Task: estimate the rVV10 result for trigonal Mo3NbS4Se2Te2 (space group P3m1).
Answer: electronic density of states near the Fermi level (within about 0.4 eV) 0.391 states/eV per atom, shear modulus (VRH average) 26.57 GPa, E_VRH 67.79 GPa, C11 145.2 GPa, C12 56.00 GPa and C13 13.75 GPa

Task: estimate the PBEsol result for orthorhombic LaSi2Ge3 (space group Imm2).
Answer: electronic density of states near the Fermi level (within about 0.4 eV) 0.432 states/eV per atom, shear modulus (VRH average) 47.95 GPa, E_VRH 120.3 GPa, maximum phonon frequency at Γ (simulation cell) 301.5 cm⁻¹, mixing energy relative to LaGe5 and LaSi5 in the Immm structure 9.609 meV/atom and Poisson's ratio (Voigt–Reuss–Hill average) 0.254

Task: estimate the WC result for orthorhombic Al6Ga3ZrHf2 (space group Fmmm).
Answer: electronic density of states near the Fermi level (within about 0.4 eV) 0.316 states/eV per atom

Task: estimate the HSE06 result for orthorhombic Ga5InBa4Si2 (space group Imm2).
Answer: electronic density of states near the Fermi level (within about 0.4 eV) 0.391 states/eV per atom

Task: estimate the PBEsol result for A15 IrTi3.
Answer: electronic density of states near the Fermi level (within about 0.4 eV) 1.302 states/eV per atom

Task: estimate the HSE06 result for Hf2TiCoV4Ge4 (space group Amm2).
Answer: electronic density of states near the Fermi level (within about 0.4 eV) 0.463 states/eV per atom

Q: What does HSEsol give for monoclinic Y5Si2O12 (space group C2/m)?
A: The electronic density of states near the Fermi level (within about 0.4 eV) is 0.362 states/eV per atom.

Q: What does PBEsol give for trigonal Sn7Ge4Si (space group P3m1) (under biaxial strain of +2.4% in the (0001) plane)?
A: The electronic density of states near the Fermi level (within about 0.4 eV) is 0.139 states/eV per atom, the E_strained − E_unstrained is 10.21 meV/atom and the avg. in-plane stress (+ = tension) is 2.257 GPa.

Task: estimate the HSE06 result for monoclinic NbTaHf4C6 (space group C2/m).
Answer: electronic density of states near the Fermi level (within about 0.4 eV) 0.193 states/eV per atom

Q: What does r²SCAN give for orthorhombic Pb3SiGe4 (space group Pmm2)?
A: The electronic density of states near the Fermi level (within about 0.4 eV) is 0.183 states/eV per atom, the maximum phonon frequency at Γ (simulation cell) is 339.2 cm⁻¹ and the mixing energy relative to Pb3Ge5 and Pb3Si5 in the Pmm2 structure is 3.185 meV/atom.

Task: estimate the AM05 result for Mo2IrAl9 (space group P312).
Answer: electronic density of states near the Fermi level (within about 0.4 eV) 0.333 states/eV per atom

Task: estimate the WC result for ZnLa2N2 (space group I4/mmm).
Answer: electronic density of states near the Fermi level (within about 0.4 eV) 0.344 states/eV per atom

Task: estimate the AM05 result for monoclinic FeTlS2 (space group C2/m) (remark: not the ground state; doubtful).
Answer: electronic density of states near the Fermi level (within about 0.4 eV) 0.673 states/eV per atom

Task: estimate the r²SCAN+SOC result for tetragonal Zr8Si3Ge (space group P422).
Answer: electronic density of states near the Fermi level (within about 0.4 eV) 0.497 states/eV per atom

Q: What does r²SCAN give for orthorhombic ZnMg (space group Cmmm)?
A: The electronic density of states near the Fermi level (within about 0.4 eV) is 0.285 states/eV per atom, the direction-averaged ω_p is 7.754 eV and the direction-averaged ρλ is 9.752 10⁻¹⁶ Ω m².

Task: estimate the LDA result for B2 ScAl (space group Pm-3m).
Answer: electronic density of states near the Fermi level (within about 0.4 eV) 0.486 states/eV per atom

Task: estimate the r²SCAN result for tetragonal Al3CuNiIr (space group P4mm).
Answer: electronic density of states near the Fermi level (within about 0.4 eV) 0.243 states/eV per atom and maximum phonon frequency at Γ (simulation cell) 413.1 cm⁻¹

Task: estimate the r²SCAN+SOC result for tetragonal W5MoNb2Ta4 (space group I4mm).
Answer: electronic density of states near the Fermi level (within about 0.4 eV) 0.732 states/eV per atom

Task: estimate the PBEsol+SOC result for trigonal Pd9FeHf2 (space group P-3m1) (remark: not the ground state).
Answer: electronic density of states near the Fermi level (within about 0.4 eV) 0.546 states/eV per atom, largest local magnetic moment (spin contribution) 3.398 μ_B and max. abs. orbital moment on a single atom 0.081 μ_B

Q: What does PBEsol give for tetragonal CoTa2 (space group I4/mcm)?
A: The electronic density of states near the Fermi level (within about 0.4 eV) is 0.916 states/eV per atom and the maximum phonon frequency at Γ (simulation cell) is 331.7 cm⁻¹.

Task: estimate the PBEsol+SOC result for cubic PbNi2O4 (space group Fd-3m).
Answer: electronic density of states near the Fermi level (within about 0.4 eV) 0.535 states/eV per atom, largest local magnetic moment (spin contribution) 1.200 μ_B and max. abs. orbital moment on a single atom 0.108 μ_B

Q: What does PBEsol give for tetragonal AlLaCa2O (space group P4/mmm)?
A: The electronic density of states near the Fermi level (within about 0.4 eV) is 0.392 states/eV per atom.

Q: What does BEEF-vdW give for cubic NiZn3Ru4P4 (space group P-43m) (remark: doubtful)?
A: The electronic density of states near the Fermi level (within about 0.4 eV) is 0.584 states/eV per atom.

Q: What does HSE06 give for orthorhombic In4N3Sb (space group Pmm2)?
A: The electronic density of states near the Fermi level (within about 0.4 eV) is 0.140 states/eV per atom.

Q: What does LDA give for tetragonal Zn3MnN (space group P4/mmm)?
A: The electronic density of states near the Fermi level (within about 0.4 eV) is 0.466 states/eV per atom, the spin polarization ratio near the Fermi energy is -22.53 % and the largest local magnetic moment (spin contribution) is 2.365 μ_B.

Q: What does r²SCAN+D3(BJ) give for trigonal Pt4S2Se5Te (space group P3m1) (under biaxial strain of +1% in the (0001) plane)?
A: The electronic density of states near the Fermi level (within about 0.4 eV) is 0.256 states/eV per atom, the E_strained − E_unstrained is 2.182 meV/atom and the avg. in-plane stress (+ = tension) is 1.709 GPa.

Task: estimate the PBEsol result for orthorhombic Fe4Ca2B4ON (space group Cmmm).
Answer: electronic density of states near the Fermi level (within about 0.4 eV) 0.439 states/eV per atom, spin polarization ratio near the Fermi energy -41.83 %, shear modulus (VRH average) 76.59 GPa, E_VRH 202.8 GPa, largest local magnetic moment (spin contribution) 1.325 μ_B and Poisson's ratio (Voigt–Reuss–Hill average) 0.324

Task: estimate the r²SCAN result for rhombohedral NiFe2Te3 (space group R-3c).
Answer: electronic density of states near the Fermi level (within about 0.4 eV) 0.776 states/eV per atom and maximum phonon frequency at Γ (simulation cell) 231.0 cm⁻¹

Task: estimate the optB86b-vdW result for Sn4SSe7 (space group P3m1) (on the lattice of Pt4SSe7).
Answer: electronic density of states near the Fermi level (within about 0.4 eV) 0.159 states/eV per atom

Task: estimate the LDA (VWN) result for tetragonal Li2Ta3 (space group I4/mmm).
Answer: electronic density of states near the Fermi level (within about 0.4 eV) 0.775 states/eV per atom

Task: estimate the r²SCAN result for Sr4AgAu3P2Sb2 (space group Imm2).
Answer: electronic density of states near the Fermi level (within about 0.4 eV) 0.127 states/eV per atom, maximum phonon frequency at Γ (simulation cell) 235.2 cm⁻¹ and mixing energy relative to Sr2Ag2PSb and Sr2Au2PSb in the P-6m2 structure 5.258 meV/atom

Task: estimate the r²SCAN+rVV10 result for tetragonal PtCoMg2Sb2 (space group P-4m2).
Answer: electronic density of states near the Fermi level (within about 0.4 eV) 0.602 states/eV per atom